We ran DFT (PBE) on ordered Si0.5Ge0.5 (C2/m, monoclinic) (+0.75% biaxial strain in the (100) plane) (remark: doubtful) and found that its electron band mass is 0.29 mₑ.

When Li2Sr6SbAsO12 (R-3, rhombohedral) (+1.6% biaxial strain in the (11-20) plane) is calculated with DFT (r2SCAN), the electron band mass is 0.44 mₑ.

When GeO2 (Pccn) is calculated with DFT (PBE), the electron band mass is 0.40 mₑ.

When a two-dimensional crystal of SnPtS4 (+2% uniaxial strain along a shortest lattice vector) is calculated with DFT (r2SCAN), the electron band mass is 0.53 mₑ.

We ran PBE+D3(BJ) on CsCdBr3 (P63/mmc, hexagonal) (+1% uniaxial strain along [0001]) and found that its electron band mass is 0.33 mₑ.

When W4S3Se5 (P3m1) (+2.25% uniaxial strain along [0001], other dimensions held) is calculated with rev-vdW-DF2, the electron band mass is 0.44 mₑ.

When Cd5MgS6 (Cm, monoclinic) is calculated with DFT (r2SCAN), the electron band mass is 0.18 mₑ.

When beta-quartz SiO2 (+3% biaxial strain in the (11-20) plane) is calculated with DFT (LDA), the electron band mass is 0.53 mₑ. When SiO2 (amorphous) is measured, the electron mass is 0.5 m_e (film, tunnelling effective mass, thermally grown thin oxide, Fowler-Nordheim tunnelling).

We ran DFT (PBEsol) on chalcopyrite AgInS2 (I-42d) (-3% biaxial strain in the (110) plane, other dimensions held) and found that its electron band mass is 0.07 mₑ.

We ran DFT (PBE) on Ba2LaNbO6 (C2/m) (+1% biaxial strain in the (100) plane) and found that its electron band mass is 0.86 mₑ.

We ran DFT (r2SCAN) on Cd4ZnHgTe6 (Pm, monoclinic) and found that its electron band mass is 0.07 mₑ.

When Y2TaNbO8 (C2) (+0.75% uniaxial strain along [001]) is calculated with DFT (PBEsol), the electron band mass is 3.48 mₑ.